{"formula": "Bi₃VO₇", "sg": "P-1, triclinic", "case": "Hᵢ defect", "xc": "the study of a defect in HSE06 (with r2SCAN's lattice and size correction)", "defect acceptor charge transition level (CTL) relative to EV from the HSE06 hybrid functional [eV]": 3.18, "HSE06 trap depth of the deepest defect level, relative to the nearest band edge [eV]": 1.25, "EC − ED of interstitial hydrogen (HSE06) [eV]": 1.25, "HSE06 ΔE_form(H_i, q = +1) at the top of the valence band with the chemical potential taken from H₂ gas [eV]": -1.87}
{"formula": "BaTm2O4", "sg": "Cmcm", "xc": "r2SCAN meta-GGA", "ionisation energy of a hydrogen-like donor [meV]": 38.7, "donor Bohr radius [Å]": 10.2, "ε_static (point-charge screening)": 18.1}